HSE run on Cs2SrPbF6 (Cmcm), no spin finished: theoretical band gap = 4.7 eV
HSE run on Ti₈Ge₁₅OsO₄₈ (P1) finished: theoretical band gap = 2.2 eV